Simulation summary

LiC2HO2 (P-1) was studied in GGA-PBEsol, where its low-frequency dielectric constant equals 5.

NaRhS2 (R-3m) was studied in r²SCAN, where its low-frequency dielectric constant equals 13.

Within GGA-PBEsol, Sc3CuO6 (P-1) (-1.5% biaxial strain in the (010) plane) (remark: doubtful) is found to have a low-frequency dielectric constant of 19.

LiYS<sub>2</sub> (I4<sub>1</sub>/amd, No. 141) was studied in r²SCAN, where its low-frequency dielectric constant equals 22.

Within GGA-PBEsol, NaZnSeH (R-3m, No. 166) (-1.5% equibiaxial strain in (11-20)) is found to have a low-frequency dielectric constant of 10.

anatase TiO<sub>2</sub> (I4<sub>1</sub>/amd, No. 141) was studied in r²SCAN, where its low-frequency dielectric constant equals 47. In experiments on it, the static permittivity is 31 (anatase, 298 K, at 1 MHz).

Within GGA-PBEsol, SrGaAlS<sub>4</sub> (P4/nbm, No. 125) is found to have a low-frequency dielectric constant of 9.

Ca2Ga4Se7S (Pm) was studied in GGA-PBEsol, where its low-frequency dielectric constant equals 13.

Within r²SCAN, BeZn<sub>3</sub>Se<sub>4</sub> (Pm, No. 6) (+2.4% biaxial strain parallel to (010), zero out-of-plane strain) is found to have a low-frequency dielectric constant of 10.

Ba<sub>3</sub>Sr<sub>4</sub>O<sub>7</sub> (Immm, No. 71) was studied in r²SCAN, where its low-frequency dielectric constant equals 37.

SiC<sub>3</sub>O<sub>8</sub> (C2, No. 5) was studied in r²SCAN, where its low-frequency dielectric constant equals 5.

Within r²SCAN, K2ThPbSeS3 (Pm) is found to have a low-frequency dielectric constant of 18.

Within GGA-PBEsol, CaZnSi<sub>2</sub>N<sub>4</sub> (I-4, No. 82) is found to have a low-frequency dielectric constant of 12.

Within GGA-PBEsol, BaCaAsBr (R-3m, No. 166) is found to have a low-frequency dielectric constant of 12.

Li<sub>2</sub>PtO<sub>3</sub> (C2/m, No. 12) (at 10 gigapascals) was studied in r²SCAN+D3(BJ), where its low-frequency dielectric constant equals 12.

KRbTl<sub>2</sub>O<sub>2</sub> (Cm, No. 8) (-2.4% equibiaxial strain in (010)) was studied in r²SCAN+D3(BJ), where its low-frequency dielectric constant equals 9.

Within PBEsol+D3(BJ), Li2SrTiO4 (I-42m) is found to have a low-frequency dielectric constant of 10.

Within GGA-PBEsol, Fr<sub>2</sub>K<sub>2</sub>OBr<sub>2</sub> (I4/mmm, No. 139) (remark: doubtful) is found to have a low-frequency dielectric constant of 8.

LiAgAl<sub>2</sub>S<sub>4</sub> (I-4, No. 82) was studied in r²SCAN, where its low-frequency dielectric constant equals 7.

Within GGA-PBEsol, Na2RhO2F (P-3m1) is found to have a low-frequency dielectric constant of 8.

RbKO (R-3m, No. 166) was studied in GGA-PBEsol, where its low-frequency dielectric constant equals 9.

Within GGA-PBEsol, NaAsSe3 (C2/m) (remark: doubtful) is found to have a low-frequency dielectric constant of 39.

K<sub>2</sub>CdSnS<sub>4</sub> (I-4, No. 82) (at 2 gigapascals) was studied in r²SCAN, where its low-frequency dielectric constant equals 10.

rock-salt ZnO (Fm-3m, No. 225) (-1.5% uniaxial deformation along [111], cell otherwise fixed) was studied in r²SCAN, where its low-frequency dielectric constant equals 22. Measurements on unstrained ZnO (P63mc) find a static permittivity of 8.8 (longitudinal-mode transducer).

Within r²SCAN, CsAuCl<sub>6</sub> (R-3, No. 148) is found to have a low-frequency dielectric constant of 6.

Mg2CdZnTe2Se2 (Pmm2) was studied in r²SCAN+D3(BJ)-ATM, where its low-frequency dielectric constant equals 9.

Within GGA-PBEsol, MgZnGeS<sub>4</sub> (I-4, No. 82) (-1.2% uniaxial deformation along [110]) is found to have a low-frequency dielectric constant of 9.

Within GGA-PBEsol, Sr<sub>4</sub>PBiO (I4mm, No. 107) (remark: doubtful) is found to have a low-frequency dielectric constant of 26.

Mg<sub>4</sub>AsPN<sub>6</sub> (Cm, No. 8) was studied in GGA-PBEsol, where its low-frequency dielectric constant equals 9.

Na<sub>2</sub>PdO<sub>3</sub> (C2/m, No. 12) was studied in r²SCAN+D3(BJ)-ATM, where its low-frequency dielectric constant equals 10.

Within r²SCAN+D3(BJ), LiZn<sub>2</sub>ScO<sub>4</sub> (I-42m, No. 121) is found to have a low-frequency dielectric constant of 8.

Within r²SCAN+D3(BJ)-ATM, Zn2GeSiP4 (I-4) is found to have a low-frequency dielectric constant of 12.